First-principles data

r2SCAN predicts that MgGa<sub>2</sub>Te<sub>4</sub> (P-42m, tetragonal) has a heat of formation of -0.58 eV per atom. PBEsol predicts that MgZn<sub>2</sub>S<sub>3</sub> (P3m1, trigonal) (constrained to the MgZn<sub>2</sub>Se<sub>3</sub> lattice) has a calculated band gap of 1.67 eV. LDA predicts that Cu<sub>2</sub>GeS<sub>2</sub>Te (Cm, monoclinic) (remark: doubtful: the gap is so narrow that the bands may be crossed or inverted) has a calculated band gap of 0.11 eV. SOGGA11 predicts that HfRhPtZn (I-4m2, tetragonal) has a heat of formation of -0.92 eV per atom. r2SCAN gives CaCdZn<sub>2</sub>S<sub>4</sub> (Amm2, orthorhombic) (+0.75% [100] uniaxial strain) a unit-cell edge length a of 4.033 Å, a lattice parameter b of 7.977 Å, a c of 11.73 Å, a ρ of 3.621 g cm⁻³, an average distance from each atom to its closest neighbor of 2.418 Å and a shortest Zn nearest-neighbour distance of 2.332 Å. r2SCAN predicts that Fe<sub>2</sub>NiSi (Imm2, orthorhombic) has a D(E) averaged from about 0.4 eV below to about 0.4 eV above E<sub>F</sub> of 0.451 states/eV per atom, a near-E<sub>F</sub> spin polarization of -22.17 %, a largest normal-mode wavenumber at the simulation cell's Brillouin-zone center of 337.9 cm⁻¹ and a maximum atom-resolved spin moment of 2.923 μB. AK13 gives RaCaSe2 (R-3m) (at the lattice parameters of RaPbSe2) a mean electronic dielectric constant ε<sub>∞</sub> of 4.278, a directionally averaged long-wavelength refractive index of 2.068 and a signed birefringence (n<sub>ε</sub> − n<sub>ω</sub>) of 0.010. HISS gives Ba<sub>2</sub>Ag<sub>3</sub>Ga (Pmm2, orthorhombic) a D(E) averaged from about 0.2 eV below to about 0.2 eV above E<sub>F</sub> of 0.505 states/eV per atom.